Calculated properties

r²SCAN+rVV10 run on clean GaAs(110), etch step CH2F2(g) → CH2F (on 1 As) + F (on 1 Ga) (CH2F2 breaking its C-F bond), simulation box with 1.35 nm² in-plane area (remark: charges from the smooth valence density) finished: partial charge (Bader) on the reacting gallium at the transition state = 0.92 e, partial charge (Bader) on the reacting carbon at the transition state = 0.86 e, partial charge (Bader) on the reacting fluorine at the transition state = -0.67 e
RPBE run on regular Si-Ge bond near the interface of SiO2 on Ge(001), 0.2 Å into the amorphous SiO2 from interface 2, total charge 0, reaction: Si-Ge + HF → Si-F + H-Ge (remark: one path at one site in one model; an end point may not be fully relaxed; the path dips below its start; not checked against measurements) finished: ΔE_IS vs. neutral site + HF(g) = 0.24 eV
LAK on r²SCAN geometries run on amorphous ternary oxide containing indium and gallium in a mole ratio of 3 to 1, O atom (bonded to 3 Ga; 3.11 Å from the defect) at an O vacancy holding one H (charge -1; as H on metal; the missing O was bonded to 3 In and 1 Ga; nearest metals In at 2.1 Å, In at 2.2 Å, Ga at 2.5 Å, In at 2.7 Å and In at 3.6 Å) (remark: such values missed their lab check; a learned potential made the glass; it may ionize in a larger cell; metals trap two of the electrons, and in HSE06 such forms are almost never as stable as charge +1) finished: C_Q (e²qQ/h) of ¹⁷O = 4.74 MHz
r²SCAN+rVV10 run on Mo(110) (clean), band of the rock of CH2 bonded to C and Zn (one mode per cell) at the reacting site after the step ZnEt2 → ZnEt* + Et*, computational cell 1.1 nm² in area (remark: not checked against measurements; the product may have lower forms) finished: out-of-plane IR intensity per cell = 1.6 km/mol